Simulation summary

compound, space group, case, method, remark, result
Sc₃Co₂Ni, "P4/mmm, #123", -, PBEsol+DMFT, -, theoretical bandgap 0.00 eV
Pd₄PtAg₄, "I4/mmm, #139", "uniaxial strain ∥ [001]: +2%, transverse dimensions constant", r²SCAN, -, electronic density of states near the Fermi level (within about 0.2 eV) 0.481 states/eV per atom; E_strained − E_unstrained 3.583 meV atom⁻¹; uniaxial stress σ (positive in tension) 3.476 GPa
Zr₂Si₃C₅, "I4̄m2, #119", -, GGA-PBEsol, -, minimum optical phonon frequency ω_min at the Γ point (imaginary modes negative) 50.27 cm⁻¹
MgGd₃O, "Pm3̄m, #221", -, MACE-MPA-0 (machine-learned potential), not the ground state; without LO-TO splitting, ω_max(Γ) 309 cm⁻¹